Simulation summary

Task: estimate the Boltzmann transport at a constant relaxation time (r2SCAN's bands fitted to HSE06's, with spin-orbit coupling) result for ordered PbTe₀.₅S₀.₅ in R3̄m, No. 166 (temperature: 600, bands: hse06, doping: 20).
Answer: Seebeck coefficient at 600 K and a hole concentration of 10²⁰ cm⁻³ in the constant relaxation time approximation 147 μV/K, hole conductivity effective mass m*_c (p = 10²⁰ cm⁻³, T = 600 K) 0.21 m₀, p-type Fermi surface complexity factor N_v*K* at 10²⁰ cm⁻³ and 600 K 5.3, p-type PF_max (600 K, τ = 10 fs) 69.1 μW/(cm K²), maximum p-type power factor along the best axis at 600 K (τ = 10 fs) 71.3 μW/(cm K²) and thermoelectric power factor (PF) anisotropy ratio, best/worst axis, with hole doping optimised for the best axis (T = 600 K) 1.1

Task: estimate the Boltzmann transport at a constant relaxation time (r2SCAN's bands fitted to HSE06's, with spin-orbit coupling) result for ordered MgTe₀.₈S₀.₂ in I4̄, No. 82 (temperature: 600, bands: hse06, doping: 20).
Answer: Seebeck coefficient at 600 K and a hole concentration of 10²⁰ cm⁻³ in the constant relaxation time approximation 301 μV/K, hole conductivity effective mass m*_c (p = 10²⁰ cm⁻³, T = 600 K) 1.87 m₀, p-type Fermi surface complexity factor N_v*K* at 10²⁰ cm⁻³ and 600 K 1.4, p-type PF_max (600 K, τ = 10 fs) 21.4 μW/(cm K²), maximum p-type power factor along the best axis at 600 K (τ = 10 fs) 22.1 μW/(cm K²) and thermoelectric power factor (PF) anisotropy ratio, best/worst axis, with hole doping optimised for the best axis (T = 600 K) 1.1

Q: What does Boltzmann transport at a constant relaxation time (r2SCAN's bands fitted to HSE06's, with spin-orbit coupling) give for chalcopyrite ZnSiAs₂ in I4̄2d, No. 122 (temperature: 600, bands: hse06, doping: 20)?
A: The Seebeck coefficient at 600 K and a hole concentration of 10²⁰ cm⁻³ in the constant relaxation time approximation is 190 μV/K, the hole conductivity effective mass m*_c (p = 10²⁰ cm⁻³, T = 600 K) is 0.47 m₀, the p-type Fermi surface complexity factor N_v*K* at 10²⁰ cm⁻³ and 600 K is 2.9, the p-type PF_max (600 K, τ = 10 fs) is 30.8 μW/(cm K²), the maximum p-type power factor along the best axis at 600 K (τ = 10 fs) is 33.2 μW/(cm K²) and the thermoelectric power factor (PF) anisotropy ratio, best/worst axis, with hole doping optimised for the best axis (T = 600 K) is 1.1.

Q: What does Boltzmann transport at a constant relaxation time (r2SCAN's bands fitted to HSE06's, with spin-orbit coupling) give for chalcopyrite CdSiAs₂ (temperature: 600, bands: hse06, doping: 20)?
A: The Seebeck coefficient at 600 K and a hole concentration of 10²⁰ cm⁻³ in the constant relaxation time approximation is 187 μV/K, the hole conductivity effective mass m*_c (p = 10²⁰ cm⁻³, T = 600 K) is 0.49 m₀, the p-type Fermi surface complexity factor N_v*K* at 10²⁰ cm⁻³ and 600 K is 2.6, the p-type PF_max (600 K, τ = 10 fs) is 35.7 μW/(cm K²), the maximum p-type power factor along the best axis at 600 K (τ = 10 fs) is 37.1 μW/(cm K²) and the thermoelectric power factor (PF) anisotropy ratio, best/worst axis, with hole doping optimised for the best axis (T = 600 K) is 1.1.